Computed values

formula & symmetry & theory & result \\
\hline
trigonal Mo₂Na₂Nb₄O₁₇ & P321 & HSE06 & calculated band gap 3.61 eV \\
monoclinic CrO₅₆S₇Te₁₆ & Pm & HSE06 & calculated band gap 3.18 eV \\
triclinic AlBr₆Y & P1̄ & r2SCAN & bulk modulus 4 GPa \\
orthorhombic Ge₂KP₃Si & Pmc2₁ & r2SCAN & density 2.89 g/cm³; energy above competing phases -4 meV/atom; cohesive energy 3.67 eV/atom \\
monoclinic BiI₅Sn & C2/m & r²SCAN+rVV10 & density 5.40 g/cm³; energy above competing phases 9 meV/atom; cohesive energy 2.41 eV/atom \\
CaHfN2 & P63mc & r2SCAN & energy of formation -1.69 eV per atom \\
cubic Ba₂HfO₆Os & Fm3̄m & PBEsol & bulk modulus 187 GPa \\
rhombohedral Al₂Br₂Se₈Ti₃ & R3̄m & r²SCAN+rVV10 & exfoliation energy 11.0 meV/Å²; exfoliation energy without the dispersion term 2.4 meV/Å² \\
trigonal Li₃SiTe₃ & P3̄1m & r²SCAN+rVV10 & energy of formation -0.68 eV per atom \\
orthorhombic Cu₄Si & Cmcm & r2SCAN & volume 11.6 Å³ per atom \\
(001) triclinic Pt₂SbTe₃ surface & P1̄ & PET-MAD & adsorption energy of whole CH4 by a learned potential, which relaxed the structures -0.20 eV \\
(011̄5) rhombohedral Al₈As₁₆Ga₇Sb surface & R3m & r2SCAN & surface energy 0.73 J/m² \\